r2SCAN+rVV10 run on AgCu2TaS4 (P-42m) finished: density = 5.07 g/cm³, energy above competing phases = 8 meV/atom, cohesive energy = 4.66 eV/atom
r2SCAN+rVV10 run on monoclinic potassium hexafluorozirconate (No. 15) finished: density = 3.73 g/cm³, energy above competing phases = -24 meV/atom, cohesive energy = 5.20 eV/atom; vs measured: density 3.48 g/cm³ (298 K)
r2SCAN+rVV10 run on K2AgTaS4 (Fddd) finished: density = 3.81 g/cm³, energy above competing phases = -4 meV/atom, cohesive energy = 4.39 eV/atom
r2SCAN run on hexagonal HfBeSi (No. 194) finished: density = 8.52 g/cm³, energy above competing phases = -89 meV/atom, cohesive energy = 5.63 eV/atom, states at Fermi level = 0.12 per eV per atom
r2SCAN run on YCuSe2 (P3m1) finished: density = 5.58 g/cm³, energy above competing phases = 12 meV/atom, cohesive energy = 4.69 eV/atom; vs measured: YCuSe2 (trigonal, P-3): density 5.57 g/cm³ (X-ray)
r2SCAN+rVV10 run on trigonal cesium hexafluorostannate (No. 164) finished: density = 4.96 g/cm³, energy above competing phases = -73 meV/atom, cohesive energy = 4.22 eV/atom
r2SCAN run on cubic WH₂ (No. 225) finished: density = 14.56 g/cm³, energy above competing phases = 346 meV/atom, cohesive energy = 3.87 eV/atom, states at Fermi level = 0.30 per eV per atom
r2SCAN run on hexagonal CaBeGe (No. 187) finished: density = 3.46 g/cm³, energy above competing phases = 34 meV/atom, cohesive energy = 3.73 eV/atom, states at Fermi level = 0.34 per eV per atom
r2SCAN run on rhombohedral La₂CCl (No. 166) finished: density = 5.70 g/cm³, energy above competing phases = -39 meV/atom, cohesive energy = 5.46 eV/atom, states at Fermi level = 0.41 per eV per atom
r2SCAN run on rhombohedral NaTlO₂ (No. 166) finished: density = 8.02 g/cm³, energy above competing phases = -151 meV/atom, cohesive energy = 3.42 eV/atom
r2SCAN+rVV10 run on RbPbI3 (Cmcm) finished: density = 5.21 g/cm³, energy above competing phases = 7 meV/atom, cohesive energy = 2.80 eV/atom
r2SCAN run on Tl3AlF6 (Fm-3m) finished: density = 7.21 g/cm³, energy above competing phases = 24 meV/atom, cohesive energy = 4.22 eV/atom
r2SCAN+D4 run on YOBr (C2/m) finished: density = 4.42 g/cm³, energy above competing phases = 43 meV/atom
r2SCAN+rVV10 run on cubic potassium hexafluoronickelate(IV) (No. 225) finished: density = 3.33 g/cm³, cohesive energy = 3.87 eV/atom
r2SCAN+rVV10 run on tetragonal Tl₂HgSnTe₄ (No. 121) finished: density = 7.90 g/cm³, energy above competing phases = -17 meV/atom, cohesive energy = 2.66 eV/atom
r2SCAN run on Cr3RhN (Pm-3m) finished: density = 7.48 g/cm³, energy above competing phases = 69 meV/atom, cohesive energy = 4.47 eV/atom, states at Fermi level = 0.74 per eV per atom
r2SCAN+rVV10 run on Cs2LiYI6 (Fm-3m) finished: density = 4.47 g/cm³, energy above competing phases = 1 meV/atom, cohesive energy = 3.30 eV/atom
r2SCAN+rVV10 run on TlLuSe2 (R-3m) finished: density = 8.09 g/cm³, energy above competing phases = -74 meV/atom, cohesive energy = 4.61 eV/atom
r2SCAN run on orthorhombic Sc₂Pt₃Si₂ (No. 55) finished: density = 10.82 g/cm³, energy above competing phases = -35 meV/atom, cohesive energy = 6.19 eV/atom, states at Fermi level = 0.17 per eV per atom
r2SCAN run on BaPtAl3 (I4mm) finished: density = 6.19 g/cm³, energy above competing phases = 99 meV/atom, cohesive energy = 4.35 eV/atom, states at Fermi level = 0.48 per eV per atom
r2SCAN run on aluminum finished: density = 2.82 g/cm³, energy above competing phases = 1 meV/atom, cohesive energy = 3.59 eV/atom, states at Fermi level = 0.37 per eV per atom; vs measured: density 2.7 g/cm³ (cast), cohesive energy 3.36 eV per atom (fcc)
r2SCAN+rVV10 run on cubic cesium lead iodide finished: density = 4.86 g/cm³, energy above competing phases = 59 meV/atom, cohesive energy = 2.79 eV/atom
r2SCAN run on tetragonal Ir₂ZnB₂ (No. 139) finished: density = 14.10 g/cm³, energy above competing phases = -82 meV/atom, cohesive energy = 5.97 eV/atom, states at Fermi level = 0.13 per eV per atom
r2SCAN+rVV10 run on tetragonal Tl₂CdGeSe₄ (No. 121) finished: density = 7.01 g/cm³, cohesive energy = 3.14 eV/atom; vs measured: density 6.995 g/cm³ (tetragonal, calculated from X-ray lattice parameters)
r2SCAN run on orthorhombic CeNiAl₂ (No. 63) finished: density = 5.51 g/cm³, energy above competing phases = 1 meV/atom, cohesive energy = 4.53 eV/atom, states at Fermi level = 0.81 per eV per atom
r2SCAN run on rhombohedral KTlSe₂ (No. 166) finished: density = 5.75 g/cm³, energy above competing phases = 91 meV/atom, cohesive energy = 2.71 eV/atom
PBEsol run on cubic lithium hexafluorotantalate (No. 225) finished: density = 4.12 g/cm³
PBEsol run on tetragonal Sr₂SbH₂ (No. 139) finished: density = 4.55 g/cm³, states at Fermi level = 0.17 per eV per atom
r2SCAN run on tetragonal KCaAs (No. 129) finished: density = 2.56 g/cm³, energy above competing phases = -70 meV/atom, cohesive energy = 2.97 eV/atom
r2SCAN run on A15 Nb3Al (Pm-3n) finished: density = 7.29 g/cm³, energy above competing phases = 37 meV/atom, cohesive energy = 5.95 eV/atom, states at Fermi level = 1.65 per eV per atom; vs measured: density 7.2 g/cm³
r2SCAN+rVV10 run on TlLaTe2 (R-3m) finished: density = 6.63 g/cm³, energy above competing phases = -5 meV/atom, cohesive energy = 4.20 eV/atom
r2SCAN run on tetragonal BaPtIn₃ (No. 107) finished: density = 8.32 g/cm³, energy above competing phases = 10 meV/atom, cohesive energy = 3.67 eV/atom, states at Fermi level = 0.49 per eV per atom